DFT results

Task: estimate the r2SCAN ΔSCF on HSE06 geometries result for an Al atom (bonded to 4 O at 1.73 to 1.77 Å; 0.5 Å into the amorphous In3GaZn2O8 from the interface) in a stack of a-Al2O3/a-In3GaZn2O8 stack (remark: atoms' shifts narrowly missed their lab check; one small model of the interface; the frozen core made Al's shifts 12% off in test molecules; includes this model's interface dipole).
Answer: core-level shift (CLS) of Al 2p from its mean binding energy at interior sites of the amorphous Al2O3 -0.95 eV

Task: estimate the r2SCAN ΔSCF on HSE06 geometries result for an Al atom (bonded to 4 O at 1.78 to 1.83 Å; 2.2 Å from the defect's centre; 1.2 Å into the amorphous Al2O3 from the interface) at an O vacancy (charge +2; 0.4 Å into the amorphous Al2O3 from the interface) in a stack of amorphous Al2O3 on amorphous InGaZnO4 (remark: atoms' shifts narrowly missed their lab check; one small model of the interface; includes a wider rearrangement of the stack; atoms move off their sites; the frozen core made Al's shifts 12% off in test molecules).
Answer: E_B − ⟨E_B⟩ for Al 2p (average taken inside the amorphous Al2O3 without the defect) 0.70 eV

Q: What does HSE06 ΔSCF on r2SCAN geometries give for arsenic on the aluminum site in AlAs (charge 0, atom: Al with 4 As at 2.45 to 2.46 Å, 4.1 Å from the defect) (remark: such values missed their lab check, which had only other elements)?
A: The binding-energy shift of the Al 2p photoemission peak from its position in the defect-free material is 0.00 eV.

Task: estimate the HSE06 ΔSCF result for an Al atom (bonded to 4 O at 1.78 to 2.12 Å; 1.7 Å from the defect's centre; 2.0 Å into the amorphous Al2O3 from the interface) at an O vacancy (charge 0; 3.3 Å into the amorphous Al2O3 from the interface) in a stack of Al2O3 on In0.5Ga0.5As(001) (cation-term.) (remark: atoms' shifts narrowly missed their lab check; one small model of the interface; the alloy is an ordered stand-in; the frozen core made Al's shifts 12% off in test molecules).
Answer: Al 2p core-level shift relative to the same atom in the defect-free structure -0.22 eV

Task: estimate the r2SCAN ΔSCF result for an interstitial carbon atom in sapphire (Al2O3) (charge +2, atom: Al with 5 O at 1.84 to 2.04 Å and 1 C at 1.98 Å, 2.0 Å from the defect) (remark: such values missed their lab check, which had only other elements; metastable, as the same atoms form a lower defect).
Answer: binding-energy shift of the Al 2p photoemission peak from its position in the defect-free material 0.34 eV, initial-state Al 2p binding-energy shift with respect to the pristine crystal 0.47 eV and final-state term of the Al 2p CLS (referenced to the defect-free bulk) -0.13 eV

Task: estimate the HSE06 ΔSCF on r2SCAN geometries result for Al on Hf's site next to a vacancy of O in HfZrO4 [Pc] (polar orthorhombic phase, Hf and Zr in alternate (001) planes, charge -1, on the O site with 2 Hf at 2.13 to 2.25 Å and 2 Zr at 2.13 to 2.26 Å, atom: Al with 6 O at 1.90 to 2.15 Å, part of the defect) (remark: such values missed their lab check, which had only other elements).
Answer: Al 2p BE shift referenced to the aluminum-on-hafnium defect with charge -1 -0.31 eV

Q: What does PBEsol ΔSCF on r2SCAN geometries give for a substitutional aluminum atom next to a substitutional tellurium atom in Si (charge +1, atom: Al with 3 Si at 2.39 to 2.40 Å and 1 Te at 2.69 Å, part of the defect) (remark: such values missed their lab check, which had only other elements; one k-point can split like atoms by about 0.3 eV)?
A: The Al 2p BE shift referenced to the aluminum-on-silicon defect with charge -1 is 1.23 eV.

Q: What does r2SCAN ΔSCF give for Cl on N's site in wurtzite AlN [P63mc] (charge +2, atom: Al with 3 N at 1.82 to 1.83 Å and 1 Cl at 2.29 Å, 2.3 Å from the defect) (remark: such values missed their lab check, which had only other elements)?
A: The binding-energy shift of the Al 2p photoemission peak from its position in the defect-free material is 1.55 eV, the initial-state Al 2p binding-energy shift with respect to the pristine crystal is 1.56 eV and the final-state term of the Al 2p CLS (referenced to the defect-free bulk) is -0.01 eV.

Task: estimate the r2SCAN ΔSCF on HSE06 geometries result for an Al atom (bonded to 5 O at 1.79 to 1.91 Å; 5.3 Å into the amorphous Al2O3 from the interface) in a stack of Al2O3 on In-terminated InAs(001) (remark: atoms' shifts narrowly missed their lab check; one small model of the interface; the frozen core made Al's shifts 12% off in test molecules).
Answer: core-level shift (CLS) of Al 2p from its mean binding energy at interior sites of the amorphous Al2O3 0.09 eV

Task: estimate the PBEsol ΔSCF on HSE06 geometries result for an Al atom (bonded to 3 N at 1.81 to 1.82 Å; 2.4 Å from the defect's centre; 5.9 Å into the Al0.25Ga0.75N from the interface at the Ga face (0001) of Al0.25Ga0.75N) at an N vacancy (charge +3; 6.1 Å into the Al0.25Ga0.75N from the interface at the N face (000-1) of Al0.25Ga0.75N) in a stack of Al2O3 film on the Al0.25Ga0.75N(0001) substrate (remark: atoms' shifts narrowly missed their lab check; one small model of the interface; the glass has partly ordered; the frozen core made Al's shifts 12% off in test molecules).
Answer: Al 2p core-level shift relative to the mean binding energy inside defect-free Al0.25Ga0.75N 1.68 eV, initial-state component of the Al 2p binding-energy shift, referenced to the average peak position inside the pristine Al0.25Ga0.75N 1.76 eV and screening contribution to the Al 2p core-level shift, referenced to the average inside the Al0.25Ga0.75N without the defect -0.08 eV

Q: What does HSE06 ΔSCF give for an Al atom (bonded to 4 O at 1.72 to 1.81 Å; 4.6 Å into the amorphous Al2O3 from the interface at the Ga face (0001) of GaN) in a stack of Al2O3 film on the GaN(0001) substrate (remark: atoms' shifts narrowly missed their lab check; one small model of the interface; the glass has partly ordered; the frozen core made Al's shifts 12% off in test molecules)?
A: The core-level shift (CLS) of Al 2p from its mean binding energy at interior sites of the amorphous Al2O3 is -0.20 eV.

Task: estimate the HSE06 ΔSCF result for an Al atom (bonded to 4 O at 1.82 to 2.01 Å; 1.6 Å from the defect's centre; 1.9 Å into the amorphous Al2O3 from the interface) at an O vacancy (charge 0; 0.3 Å into the amorphous Al2O3 from the interface) in a stack of amorphous HfO2 on amorphous Al2O3 (remark: atoms' shifts narrowly missed their lab check; one small model of the interface; the frozen core made Al's shifts 12% off in test molecules).
Answer: Al 2p core-level shift relative to the same atom in the defect-free structure -0.71 eV